Simulation summary

triclinic Ni6O7 (space group P-1) was studied in r2SCAN+U, where its density equals 6.22 g cm⁻³ and its ΔE vs. competing phases equals 56 meV/atom.
Within DFT (r2SCAN), K2Mg2Si2O7 (space group P-31m) is found to have a density of 3.34 g cm⁻³, a ΔE vs. competing phases of 12 meV/atom and a cohesive energy per atom of 5.45 eV per atom.
Within DFT (r2SCAN), MgCuAs (space group F-43m) is found to have a density of 5.35 g cm⁻³, a ΔE vs. competing phases of 52 meV/atom, a cohesive energy per atom of 3.22 eV per atom and a density of states at the Fermi level of 0.02 per eV per atom.
xonotlite (Ca6Si6O17(OH)2) (space group P-1) was studied in DFT (r2SCAN), where its density equals 2.69 g cm⁻³, its ΔE vs. competing phases equals 4 meV/atom and its cohesive energy per atom equals 6.07 eV per atom. Experimentally, Ca6Si6O17(OH)2 (xonotlite) has a density of 2.71 g/cm³ (natural mineral).
Within DFT (r2SCAN), orthorhombic CaPdBi (space group Pnma) is found to have a density of 8.14 g cm⁻³, a ΔE vs. competing phases of -55 meV/atom, a cohesive energy per atom of 3.64 eV per atom and a density of states at the Fermi level of 0.49 per eV per atom.
rhombohedral BaNi12B6 (space group R-3m) was studied in DFT (r2SCAN), where its density equals 7.62 g cm⁻³, its ΔE vs. competing phases equals -30 meV/atom, its cohesive energy per atom equals 5.32 eV per atom and its density of states at the Fermi level equals 0.47 per eV per atom.
hexagonal Sc6CoGe2 (space group P-62m) was studied in DFT (r2SCAN), where its density equals 4.38 g cm⁻³, its cohesive energy per atom equals 4.63 eV per atom and its density of states at the Fermi level equals 0.797 per eV per atom.
Within DFT (r2SCAN), monoclinic Bi5Ir2O12 (space group C2/m) is found to have a density of 9.79 g cm⁻³, a ΔE vs. competing phases of 47 meV/atom, a cohesive energy per atom of 4.27 eV per atom and a density of states at the Fermi level of 0.24 per eV per atom.